Simulation summary

Task: estimate the r2SCAN on r2SCAN+rVV10 geometries result for intact adsorbed O3 on clean (001) face of HfO2 in the monoclinic phase (adsorbed at a surface density of 0.95 × 10¹⁴ per cm²) (remark: the surface is metastable, as it has a lower form; at best metastable, as a reacted form is lower; a bond of the surface opens).
Answer: shift of the vacuum level by the adsorbate (relative to the adsorbate-free surface) 0.33 eV